With PBE, we obtain for tetragonal In2Ir3LiMg2 in P-4m2 a formation enthalpy of -0.30 eV/atom.
With LDA+U, we obtain for sulvanite-type Cu3TaSe4 in P-43m (+0.8% uniaxial strain along [111]) an average volume per atom of 21.3 Å3/atom.
Calculations on trigonal Cd2S2SeZn in P3m1 (+2.4% strain applied along the [11-20] axis) with PBE yield a lattice parameter along the a axis of 4.138 Å, a c-axis lattice parameter of 10.12 Å, a ρ_calc of 4.714 g/cm3, an average distance from each atom to its closest neighbor of 2.484 Å, a shortest Zn nearest-neighbour distance of 2.351 Å and a distance from Zn to its farthest first-shell neighbor of 2.540 Å.
With LDA, we obtain for monoclinic CoNi2PtSi4 in Pm an electronic density of states near the Fermi level (within about 0.2 eV) of 0.286 states/eV per atom.
With PBEsol, we obtain for zinc-blende AlP a static k value of 10.5. Measurements on AlP (F-43m) find a static permittivity of 9.8 (zincblende).
With PBE, we obtain for TiTa2MoAl8 in Imm2 an electronic density of states near the Fermi level (within about 0.4 eV) of 0.514 states/eV per atom.
Calculations on orthorhombic HfO4Zr in Pnc2 with PBEsol (remark: without LO-TO splitting) yield a maximum zone-center phonon frequency (no LO-TO splitting) of 773 1/cm.
Calculations on cubic Hg2Sn in Fm-3m with PET-OMat-S (machine-learned potential) yield a formation enthalpy of 0.04 eV/atom.
With LDA, we obtain for rhombohedral Li2NbO6Ta in R3 (R3 ordered phase, 40% dissimilar pairs) an E − E(R3 order, 70% unlike pairs) of 122.6 meV per atom.
Calculations on Tl2SbBi in P-4m2 with SevenNet-l3i5 (machine-learned potential) (remark: without LO-TO splitting) yield a maximum zone-center phonon frequency (no LO-TO splitting) of 109 1/cm.
With r²SCAN+SOC, we obtain for tetragonal SbTeTh in P4/nmm a formation enthalpy of -1.21 eV/atom.
With PBE0@PBE, we obtain for orthorhombic CdS2Te2Zn3 in Cmm2 (+0.5% strain applied along the [001] axis) a calculated lowest direct bandgap of 2.204 eV.
Calculations on rhombohedral B3In3Sc in R3m (biaxially strained by +4.5% in the (0001) plane) with PBEsol yield an electronic density of states near the Fermi level (within about 0.2 eV) of 0.384 states/eV per atom, a strain energy of 24.76 meV per atom and a ⟨σ_∥⟩ (tension positive) of 4.035 GPa.
With PBE, we obtain for Sc5AlN6 in C2/m (+0.5% uniaxial strain along [100]) a lattice parameter along the a axis of 16.39 Å, a length of lattice vector b of 3.143 Å, a c-axis lattice parameter of 5.457 Å, a ρ_calc of 4.204 g/cm3, an average distance from each atom to its closest neighbor of 2.202 Å and a shortest N nearest-neighbour distance of 2.155 Å.
Calculations on hexagonal InSe4Ta in P-6m2 (external pressure of 1 GPa) with r²SCAN+D3(BJ) yield a dilatation ΔV/V of -2.819 %.
With PBE+D3(BJ), we obtain for trigonal PtS2Se2Zr in P-3m1 (under +2.25% shear between [1-100] and [11-20]) an average distance from each atom to its closest neighbor of 2.525 Å, a shortest Se nearest-neighbour distance of 2.484 Å and a distance from Se to its farthest first-shell neighbor of 2.682 Å.
With r2SCAN, we obtain for MgScInC in P-6m2 an average volume per atom of 18.8 Å3/atom.
With PBE, we obtain for rhombohedral Si2TaTi in R-3m a lowest zone-centre optic mode frequency (negative when imaginary) of 159.8 1/cm.
Calculations on rock-salt ClNa with PBEsol0 yield a calculated VBM–CBM gap of 7.16 eV. In experiments on it, the band gap is 8.5 eV (ClNa type).
With rev-vdW-DF2, we obtain for trigonal Mo4SSe7 in P3m1 (biaxially strained by -1% in the (0001) plane) an average volume per atom of 19.8 Å3/atom.
With PET-MAD-S 1.6 (machine-learned potential), we obtain for CaCl2 in Fm-3m a lowest zone-centre optic mode frequency (negative when imaginary) of 156.8 1/cm.
Calculations on orthorhombic Co2Fe3Ti in Cmmm with PET-OMat-S (machine-learned potential) yield a lowest zone-centre optic mode frequency (negative when imaginary) of 127.6 1/cm.
Calculations on orthorhombic Br3ClCs2Pd in Amm2 with PBEsol yield a bulk modulus of 10 GPa.
Calculations on monoclinic O6Si2Ti in C2 (-2.4% strain applied along the [010] axis) with MACE-MPA-0 (machine-learned potential) yield a strain energy of 1.862 meV per atom and a uniaxial stress (tension positive) of -1.662 GPa.